Simulation summary

silver palladium aluminum oxide AgPdAl$_{2}$O$_{4}$ (space group #166), (10$\bar{1}$7) surface plane by r²SCAN → workfunction 5.1 eV
zinc bismuth antimonide Zn$_{8}$Bi$_{3}$Sb$_{13}$ (space group #1), temperature: 300 by Boltzmann equation in r2SCAN+rVV10 → average κ$_{L}$ at room temperature (BTE, r2SCAN) 4.34 W m-1 K-1, lowest principal lattice thermal conductivity at room temperature from the phonon Boltzmann equation with r2SCAN force constants 3.64 W m-1 K-1, ratio of largest to smallest principal lattice thermal conductivity at room temperature from the phonon Boltzmann equation at the r²SCAN level 1.31, mean phonon Γ/ω at room temperature (r2SCAN BTE) 1.11 %, r2SCAN BTE coherent share of κ$_{lat}$ at room temperature 1.69 %
tungsten iron germanide WFeGe (space group #216), temperature: 300 by r2SCAN+rVV10 → lattice thermal conductivity along the most conductive direction at room temperature (BTE, r2SCAN) 36.13 W m-1 K-1, average lattice thermal conductivity κ$_{L}$ at room temperature without isotope scattering (Boltzmann transport equation, r2SCAN) 37.93 W m-1 K-1, proportion of heat-carrying phonon scattering due to four-phonon interactions in an r2SCAN BTE calculation at room temperature 2.2 %, MFP below which phonons contribute 50% of κ$_{lat}$ at room temperature (r²SCAN, BTE) 120.6 nm, BTE-calculated LTC along the a axis at room temperature using r2SCAN 36.13 W m-1 K-1, phonon thermal conductivity along b at room temperature from r²SCAN Boltzmann transport calculations 36.13 W m-1 K-1
LaAlN2 (space group I-42d) by r²SCAN → electronic contribution to the dielectric constant 6.80, minimum optical phonon frequency at q = 0 139 cm⁻¹, highest zone-centre phonon wavenumber with the longitudinal-optical (LO) correction 765 cm⁻¹
indium niobium sulfide InNbS$_{2}$ (space group #187) by G0W0 from r2SCAN → band narrowing at E$_{F}$ from r2SCAN to G0W0 2 %, occupied bandwidth from G₀W₀ on top of r²SCAN 8.20 eV, G0W0 quasiparticle weight at the Fermi level (r2SCAN starting point) 0.71
Zr$_{5}$C$_{3}$As$_{2}$ (space group #166) by r²SCAN → ratio of the second-largest to the largest principal plasma energy 1, solar absorptance of a flat surface 51 %, visible light transmittance of a film 200 nm thick 0.00 %, −Re(ε)/Im(ε) at a wavelength of 555 nm 0.00, optical reflectivity at a wavelength of 555 nm 46 %, reflectance contrast between polarisations at 555 nm 10 points
BaSr6PbBe4Ti7O26 (space group Cm) by HSE → computed band-gap energy 3.2 eV
titanium cobalt tin telluride Ti$_{2}$Co$_{2}$SnTe (space group #115) by r2SCAN+rVV10 → D$_{calc}$ 7.66 g cm⁻³, decomposition energy ΔE$_{d}$ (compound minus competing phases) -17 meV/atom, cohesive energy (E$_{coh}$) 4.86 eV/atom